Relaxed structures from a DFT study of Nb on Zr's site next to Sr on Zr's site in ZrO2 (P21/c)

They can include metastable forms and reference structures, such as a clean host or a free molecule. Learned potentials proposed many of the starting structures, and made any amorphous part.

A periodic cell (NbO96SrZr46, charge -1), relaxed in r2SCAN:
144
Lattice="-4.2817 -10.4501 -5.2588 4.2817 -10.4501 5.2588 -11.1779 5.2251 5.2588" pbc="T T T"
Zr -3.377 -10.241 -3.729
O -4.92 -9.117 -2.737
O -4.456 -11.781 -2.516
O -4.483 -6.564 -2.503
O -2.649 -14.83 -1.797
O -2.611 -9.57 -1.814
O -2.615 -4.353 -1.808
O -7.832 -9.643 -1.725
Zr -6.065 -10.669 -1.526
Zr -6.069 -5.448 -1.528
Zr -3.814 -13.279 -1.11
Zr -8.98 -8.061 -1.092
Zr -3.822 -8.065 -1.105
O -1.812 -17.406 -0.754
O -7.24 -12.205 -0.82
O -2.069 -12.193 -0.818
O -12.395 -6.969 -0.813
O -7.241 -6.983 -0.83
O -2.09 -6.96 -0.821
O -0.25 -19.734 -0.167
O -0.221 -9.183 -0.156
O -0.231 -14.405 -0.102
O -5.403 -14.344 -0.135
O -10.561 -9.186 -0.092
O -5.409 -9.174 -0.121
O -10.537 -3.958 -0.122
O -5.398 -3.954 -0.124
O -0.235 -3.974 -0.109
O -4.915 -11.699 0.107
O -10.072 -6.491 0.124
O -4.934 -6.489 0.11
O -3.073 -13.929 0.818
O -3.08 -8.722 0.802
O -13.385 -3.488 0.816
O -8.223 -3.464 0.832
O -3.055 -3.484 0.79
O -8.242 -8.679 0.852
Zr -1.348 -18.058 1.129
Zr -6.487 -12.842 1.091
Zr -1.345 -12.846 1.111
Zr -11.639 -7.618 1.111
Zr -6.492 -7.619 1.105
Zr -1.345 -7.617 1.091
Zr -11.642 -2.4 1.089
Zr -6.481 -2.376 1.098
Zr -1.33 -2.392 1.121
Zr 0.919 -15.462 1.529
Zr -4.279 -15.437 1.527
Zr 0.899 -10.255 1.507
Zr -9.402 -10.23 1.526
Zr -4.248 -10.234 1.529
Zr -9.401 -5.001 1.521
Zr -4.271 -5.001 1.517
Zr 0.879 -5.02 1.529
Zr -4.266 0.241 1.542
O -2.53 -16.521 1.81
O -2.541 -11.353 1.82
O -7.665 -11.304 1.794
O -12.821 -6.092 1.81
O -7.668 -6.078 1.798
O -2.634 -6.144 1.809
O -7.67 -0.86 1.816
O -2.521 -0.897 1.817
O -0.72 -9.209 2.393
O -5.841 -14.328 2.511
O -0.676 -14.334 2.524
O -10.959 -9.087 2.515
O -5.832 -9.109 2.509
O -10.978 -3.879 2.494
O -5.85 -3.873 2.515
O -0.688 -3.829 2.517
O -0.333 -6.42 2.587
O -5.845 1.36 2.574
O -10.488 -11.806 2.729
O -5.349 -11.801 2.74
O -0.17 -11.813 2.74
O -10.495 -6.563 2.75
O -10.486 -1.353 2.732
O -5.359 -1.347 2.747
O -5.359 -17.017 2.768
O -5.37 -6.57 2.75
O -8.662 -14.8 3.449
O -3.527 -4.334 3.434
O -3.514 -14.801 3.468
O 1.8 -9.798 3.45
O -8.665 -9.602 3.465
O -3.511 -9.586 3.451
O -8.666 -4.369 3.461
O -8.665 0.851 3.472
Zr -6.932 -15.897 3.731
Zr -12.043 -10.656 3.742
Zr -6.926 -10.681 3.727
Zr -1.749 -10.646 3.745
Zr -12.071 -5.441 3.728
Zr -6.926 -5.441 3.736
Zr -1.812 -5.429 3.722
Zr -12.063 -0.228 3.729
Zr -6.922 -0.217 3.745
Zr 0.453 -13.298 4.144
Sr 0.474 -7.982 4.131
Zr -9.841 -2.828 4.147
Zr -9.861 -13.282 4.161
Zr -4.681 -13.273 4.16
Zr -9.833 -8.057 4.155
Zr -4.69 -8.06 4.152
Zr -4.703 -2.822 4.159
Zr -9.833 2.381 4.177
O -8.086 -12.227 4.415
O -2.947 -12.183 4.448
O 2.283 -12.205 4.374
O -8.1 -6.979 4.428
O -2.98 -6.978 4.43
O -8.099 -1.759 4.447
O -6.277 -9.195 5.135
O -6.273 -3.955 5.151
O -1.262 -9.28 5.268
O -10.92 -1.282 5.333
O -10.772 -11.722 5.416
O -5.779 -11.718 5.371
O -0.581 -11.748 5.364
O -10.924 -6.496 5.377
O -5.788 -6.492 5.388
O -0.783 -6.363 5.436
O -5.785 -1.266 5.376
O -10.952 3.948 5.365
O -9.085 -8.697 6.082
O -3.99 -8.681 6.101
O -9.111 -3.476 6.113
O -3.948 -3.483 6.081
O -9.101 1.767 6.096
O 1.261 -8.731 6.296
Zr -7.341 -7.643 6.353
Zr -2.214 -7.628 6.368
Zr -7.374 -2.396 6.374
Zr -5.119 -10.235 6.785
Zr -5.126 -4.999 6.796
O -8.509 -11.311 7.068
O -8.471 -6.092 7.058
O -3.427 -6.108 7.093
O -8.551 -0.869 7.071
O -6.686 -9.101 7.778
O -6.732 -3.913 7.789
O -6.255 -6.552 8.049
Nb -7.807 -5.493 8.982

A periodic cell (NbO96SrZr46, charge -2, net moment 1 μB), relaxed in r2SCAN:
144
Lattice="-4.2817 -10.4501 -5.2588 4.2817 -10.4501 5.2588 -11.1779 5.2251 5.2588" pbc="T T T"
Zr -3.4 -10.219 -3.742
O -4.985 -9.109 -2.744
O -4.496 -11.795 -2.536
O -4.48 -6.586 -2.519
O -2.642 -14.791 -1.805
O -7.81 -9.608 -1.772
O -2.666 -9.571 -1.827
O -2.643 -4.361 -1.807
Zr -6.062 -10.668 -1.529
Zr -6.051 -5.444 -1.535
Zr -3.847 -13.281 -1.115
Zr -8.971 -8.053 -1.093
Zr -3.817 -8.053 -1.097
O -2.088 -17.39 -0.81
O -7.233 -12.217 -0.84
O -2.204 -12.143 -0.821
O -12.353 -6.974 -0.819
O -7.233 -6.981 -0.826
O -2.117 -6.939 -0.817
O -0.338 -9.097 -0.237
O -0.246 -19.634 -0.1
O -0.244 -14.457 -0.11
O -5.417 -14.418 -0.119
O -10.549 -9.172 -0.095
O -5.406 -9.181 -0.117
O -10.538 -3.956 -0.129
O -5.401 -3.958 -0.113
O -0.246 -3.94 -0.116
O -4.941 -11.715 0.113
O -10.043 -6.483 0.105
O -4.92 -6.486 0.117
O -3.099 -13.942 0.814
O -8.23 -8.692 0.839
O -3.09 -8.695 0.832
O -13.37 -3.488 0.816
O -8.222 -3.473 0.835
O -3.079 -3.474 0.838
Zr -1.346 -18.07 1.1
Zr -6.501 -12.853 1.099
Zr -1.378 -12.86 1.089
Zr -1.305 -7.651 1.109
Zr -11.635 -7.604 1.103
Zr -6.49 -7.616 1.105
Zr -11.64 -2.395 1.099
Zr -6.486 -2.387 1.106
Zr -1.346 -2.387 1.091
Zr -4.263 -15.469 1.521
Zr 0.897 -15.459 1.519
Sr 0.926 -10.322 1.507
Zr -9.412 -10.227 1.544
Zr -4.261 -10.232 1.524
Zr -9.408 -5.002 1.525
Zr -4.244 -5.014 1.536
Zr 0.903 -4.997 1.526
Zr -4.261 0.224 1.534
O -2.52 -16.531 1.811
O -7.669 -11.309 1.799
O -2.544 -11.307 1.795
O -12.838 -6.085 1.799
O -7.666 -6.091 1.817
O -2.514 -6.102 1.808
O -2.524 -0.85 1.799
O -7.647 -0.835 1.782
O -0.691 -14.394 2.496
O -5.82 -14.33 2.506
O -10.975 -9.079 2.528
O -5.845 -9.1 2.511
O -10.973 -3.882 2.473
O -5.828 -3.883 2.52
O -0.693 -3.878 2.506
O -5.833 1.36 2.537
O -0.812 -9.023 2.634
O -5.335 -17.022 2.743
O -5.358 -11.803 2.742
O -10.489 -6.553 2.706
O -5.346 -6.574 2.742
O -0.155 -6.549 2.731
O -10.501 -1.335 2.739
O -5.343 -1.347 2.746
O -0.348 -11.932 2.803
O -10.492 -11.779 2.758
O -8.631 -14.794 3.449
O -3.51 -14.814 3.457
O -8.656 -9.592 3.473
O -3.553 -9.621 3.472
O -8.669 -4.371 3.47
O -3.509 -4.377 3.46
O -8.653 0.866 3.455
Zr -6.918 -15.89 3.722
Zr -12.086 -10.674 3.733
Zr -6.93 -10.677 3.731
Zr -1.772 -10.662 3.735
O 1.736 -9.578 3.694
Zr -1.758 -5.466 3.719
Zr -12.098 -5.438 3.721
Zr -6.93 -5.448 3.742
Zr -12.086 -0.22 3.74
Zr -6.902 -0.204 3.734
Zr -9.857 -13.296 4.156
Zr -4.682 -13.28 4.156
Zr 0.448 -13.295 4.157
Zr -4.682 -8.062 4.152
Zr 0.472 -8.102 4.164
Zr -9.867 -8.039 4.162
Zr -9.832 -2.814 4.167
Zr -4.691 -2.84 4.161
Zr -9.828 2.396 4.159
O -8.102 -12.203 4.431
O -2.968 -12.2 4.449
O 2.199 -12.196 4.426
O -2.945 -6.992 4.426
O -8.052 -1.73 4.36
O -8.126 -6.95 4.472
O -6.253 -9.197 5.143
O -1.13 -9.203 5.199
O -11.08 -6.642 5.215
O -6.268 -3.963 5.151
O -10.923 -11.739 5.38
O -5.78 -11.722 5.376
O -0.635 -11.72 5.396
O -5.765 -6.501 5.356
O -0.636 -6.494 5.367
O -10.948 -1.23 5.36
O -5.751 -1.247 5.368
O -10.964 3.979 5.351
O -9.087 -3.244 6.045
O -3.953 -8.685 6.095
O -9.118 -8.646 6.123
O -3.952 -3.473 6.084
O -9.103 1.784 6.098
O 1.161 -8.641 6.162
Zr -7.364 -2.378 6.343
Zr -7.305 -7.643 6.376
Zr -2.203 -7.618 6.362
Zr -5.112 -10.239 6.79
Zr -5.142 -5.019 6.809
O -3.354 -6.062 7.044
O -8.495 -0.779 7.038
O -8.539 -11.314 7.061
O -8.193 -6.031 7.163
O -6.699 -9.118 7.778
O -6.684 -3.861 7.797
O -6.018 -6.603 8.02
Nb -7.783 -5.468 8.986

A periodic cell (NbO96SrZr46, charge -3, net moment 2 μB), relaxed in r2SCAN:
144
Lattice="-4.2817 -10.4501 -5.2588 4.2817 -10.4501 5.2588 -11.1779 5.2251 5.2588" pbc="T T T"
Zr -3.406 -10.218 -3.738
O -4.994 -9.115 -2.719
O -4.504 -11.785 -2.527
O -4.483 -6.596 -2.516
O -2.642 -14.78 -1.812
O -7.818 -9.612 -1.761
O -2.659 -9.566 -1.829
O -2.651 -4.383 -1.808
Zr -6.066 -10.667 -1.522
Zr -6.046 -5.439 -1.535
Zr -3.851 -13.277 -1.121
Zr -8.971 -8.05 -1.093
Zr -3.818 -8.057 -1.092
O -2.091 -17.372 -0.792
O -7.234 -12.221 -0.838
O -2.205 -12.137 -0.818
O -12.347 -6.972 -0.822
O -7.23 -6.983 -0.828
O -2.117 -6.945 -0.811
O -0.335 -9.099 -0.234
O -0.262 -14.451 -0.115
O -5.417 -14.412 -0.124
O -10.546 -9.174 -0.097
O -5.409 -9.182 -0.107
O -10.532 -3.961 -0.131
O -5.406 -3.963 -0.107
O -0.245 -3.947 -0.116
O -0.231 -19.578 -0.04
O -4.943 -11.713 0.116
O -10.039 -6.485 0.107
O -4.918 -6.489 0.116
O -3.103 -13.937 0.813
O -8.231 -8.688 0.841
O -3.09 -8.7 0.834
O -13.339 -3.512 0.807
O -8.224 -3.47 0.839
O -3.083 -3.487 0.853
Zr -1.34 -18.076 1.109
Zr -6.502 -12.856 1.098
Zr -1.375 -12.862 1.091
Zr -1.304 -7.652 1.112
Zr -11.639 -7.602 1.1
Zr -6.489 -7.618 1.104
Zr -11.637 -2.397 1.1
Zr -6.483 -2.388 1.106
Zr -1.355 -2.361 1.066
Zr -4.259 -15.468 1.52
Zr 0.897 -15.462 1.516
Sr 0.935 -10.32 1.526
Zr -9.412 -10.228 1.543
Zr -4.261 -10.233 1.529
Zr -9.407 -5.004 1.525
Zr -4.246 -5.015 1.535
Zr 0.897 -4.989 1.523
Zr -4.263 0.229 1.536
O -2.52 -16.519 1.816
O -7.667 -11.309 1.794
O -2.548 -11.311 1.797
O -12.834 -6.092 1.809
O -7.66 -6.085 1.808
O -2.516 -6.107 1.809
O -2.539 -0.85 1.815
O -7.647 -0.833 1.779
O -0.692 -14.398 2.49
O -5.815 -14.327 2.504
O -10.974 -9.077 2.525
O -5.846 -9.101 2.511
O -10.967 -3.884 2.476
O -5.829 -3.884 2.521
O -0.695 -3.873 2.502
O -5.834 1.364 2.536
O -0.829 -9.025 2.632
O -5.331 -17.021 2.744
O -5.359 -11.803 2.745
O -10.485 -6.552 2.707
O -5.347 -6.579 2.738
O -0.154 -6.548 2.727
O -10.497 -1.337 2.74
O -5.347 -1.347 2.748
O -0.353 -11.934 2.806
O -10.492 -11.769 2.762
O -8.619 -14.788 3.436
O -8.652 0.872 3.448
O -3.51 -14.813 3.464
O -8.652 -9.594 3.458
O -3.555 -9.626 3.475
O -8.665 -4.374 3.469
O -3.514 -4.385 3.465
Zr -6.92 -15.89 3.717
Zr -12.088 -10.675 3.736
Zr -6.93 -10.68 3.733
Zr -1.77 -10.662 3.736
O 1.736 -9.542 3.687
Zr -6.929 -5.454 3.742
Zr -1.754 -5.465 3.716
Zr -12.093 -5.442 3.724
Zr -12.086 -0.222 3.739
Zr -6.908 -0.199 3.731
Zr -9.861 -13.304 4.165
Zr -4.682 -13.279 4.158
Zr 0.473 -13.287 4.166
Zr -4.684 -8.064 4.154
Zr 0.486 -8.112 4.162
Zr -9.867 -8.048 4.16
Zr -9.83 -2.817 4.168
Zr -4.691 -2.843 4.16
Zr -9.844 2.409 4.154
O -8.104 -12.198 4.436
O 2.188 -12.243 4.44
O -8.121 -6.965 4.446
O -2.942 -6.996 4.419
O -8.055 -1.724 4.36
O -2.968 -12.201 4.45
O -6.238 -9.215 5.134
O -6.268 -3.963 5.146
O -1.129 -9.203 5.2
O -11.073 -6.644 5.22
O -5.762 -6.499 5.341
O -10.917 -11.727 5.381
O -5.777 -11.73 5.379
O -0.639 -11.718 5.401
O -0.641 -6.482 5.37
O -10.945 -1.235 5.36
O -5.752 -1.249 5.369
O -10.896 3.951 5.378
O -9.076 -3.255 6.034
O -9.113 -8.699 6.084
O -3.949 -8.681 6.094
O -3.95 -3.471 6.079
O -9.087 1.766 6.086
O 1.157 -8.633 6.181
Zr -7.361 -2.373 6.346
Zr -7.319 -7.635 6.377
Zr -2.2 -7.613 6.357
Zr -5.114 -10.233 6.791
Zr -5.146 -5.021 6.806
O -3.341 -6.052 7.033
O -8.504 -0.788 7.046
O -8.543 -11.335 7.07
O -8.246 -6.124 7.149
O -6.707 -9.126 7.781
O -6.675 -3.841 7.788
O -5.979 -6.602 7.989
Nb -7.713 -5.453 8.989
